Formula & Symmetry & Functional & Nearest-neighbour Si–Si distance [angstrom] & Distance between the nearest silver and silicon atoms [angstrom] & Distance between the nearest calcium and silver atoms [angstrom] & Distance between the nearest calcium and silicon atoms [angstrom] \\
\hline
Ca6Ag3Si5 & Cm & DFT (r2SCAN) & 2.42 & 2.56 & 3.05 & 3.06 \\